DFT results

| compound | case | method | remark | result |
|---|---|---|---|---|
| substrate-free Hf0.5Zr0.5O2 film with a thickness of 5 cation layers, cut parallel to the (111) plane of the polar Pca21 crystal | c is the polar axis, cation planes alternate between Hf and Zr, per 1×2 cell of 91 Å²: 3 × F⁻ addition on the positive surface, 3 × O-to-F exchange on the negative surface | one-shot HSE06 on r2SCAN+rVV10 orbitals and geometries | not checked against measurements; the k-mesh can miss a band edge | ionization energy at the positive polar face 7.76 eV; ionisation energy I of the surface with negative bound charge 7.16 eV; electron affinity of the positive polar surface 2.54 eV; Eea (negatively polarised face) 1.95 eV; calculated electronic band gap (counting any surface states) 5.21 eV |
| a free-standing (101) film of 3 cation layers cut from monoclinic (P21/c) ZrO2 | bare | one-shot HSE06 on r2SCAN+rVV10 orbitals and geometries | this method missed its lab check; it may have no barrier to the lower form; only metastable; the k-mesh can miss a band edge | ionization energy from the bulk VBM averaged over both surfaces 8.32 eV |
| substrate-free HfO2 film with a thickness of 12 cation layers, cut parallel to the (101) plane of the polar Pca21 crystal | polar axis along c, 1×2 supercell, 1 O²⁻ transferred from the negative to the positive surface per 73 Å² | one-shot HSE06 on r2SCAN+rVV10 orbitals and geometries | this method missed its lab check; the k-mesh can miss a band edge | ionization energy from the bulk VBM at the positive polar surface 8.01 eV; ionisation energy from the bulk band edge (polarisation's negative face) 7.18 eV |